1. Sn2AgLaMg in I-4m2, #119: PET-MAD-S 1.6 (machine-learned potential) softest optical mode frequency at q = 0 (negative if unstable) 31.99 cm⁻¹
2. Zn2Cd2STe3 in R3m, #160: PET-OMAD-S (machine-learned potential) softest optical mode frequency at q = 0 (negative if unstable) 26.79 cm⁻¹
3. AuCaP in I-4m2, #119: PET-OMat-S (machine-learned potential) softest optical mode frequency at q = 0 (negative if unstable) 54.64 cm⁻¹
4. SnBa3O5 in P-43m, #215: rigid-ion Morse (force field) softest optical mode frequency at q = 0 (negative if unstable) 56.92 cm⁻¹
5. Sn3SeTe2 in P-3m1, -0.5% uniaxial strain along [0001]: AM05 softest optical mode frequency at q = 0 (negative if unstable) 21.03 cm⁻¹
6. UK2O4 in Cmmm, #65: MACE-MPA-0 (machine-learned potential) softest optical mode frequency at q = 0 (negative if unstable) 61.01 cm⁻¹
7. Ta2Ti3 in C2/m: MACE-MPA-0 (machine-learned potential) (remark: doubtful: it relaxed to a cell whose proportions differ from the given one's by over 8%) softest optical mode frequency at q = 0 (negative if unstable) 71.29 cm⁻¹
8. D022 Al3Ti: PET-OMat-S (machine-learned potential) softest optical mode frequency at q = 0 (negative if unstable) 200.1 cm⁻¹
9. Ca2CdAsBi in Cmc21: MACE-MPA-0 (machine-learned potential) softest optical mode frequency at q = 0 (negative if unstable) 41.31 cm⁻¹
10. WHfO4 in P213: PET-OMat-S (machine-learned potential) softest optical mode frequency at q = 0 (negative if unstable) 63.89 cm⁻¹
11. FeIr5Ta2 in Amm2, #38: PET-OMat-S (machine-learned potential) softest optical mode frequency at q = 0 (negative if unstable) 85.92 cm⁻¹
12. GaIn5As3Sb3 in Pmm2, #25: DFT-PBEsol softest optical mode frequency at q = 0 (negative if unstable) 27.60 cm⁻¹, reflectance at 589 nm 41.44 %, real part of the complex refractive index at 589 nm 3.904, real part of the complex refractive index at 193 nm 0.787, extinction coefficient at 193 nm 2.129